Task: estimate the DD-PBE0 on HSE06 geometries result for a technetium-on-gallium substitution in zinc blende gallium phosphide (charge -1, spin 1/2, about C3v symmetry, nucleus: Tc with 4 P at 2.29 to 2.33 Å, part of the defect and with the most spin) (remark: transition-metal guests' couplings missed their lab check; the orbital term is left out, and may be large).
Answer: A_iso(⁹⁹Tc) -92.3 MHz and ⁹⁹Tc dipolar hyperfine constant b (A∥ = a + 2b) 100 MHz

Task: estimate the PBEsol on HSE06 geometries result for Tc on Si's site in β-Si3N4 (P63/m) (charge -2, spin 1/2, about C1 symmetry, nucleus: Tc with 5 N at 1.96 to 2.45 Å, part of the defect and with the most spin) (remark: transition-metal guests' couplings missed their lab check; the orbital term is left out, and may be large).
Answer: A_iso(⁹⁹Tc) -143 MHz and ⁹⁹Tc dipolar hyperfine constant b (A∥ = a + 2b) -111 MHz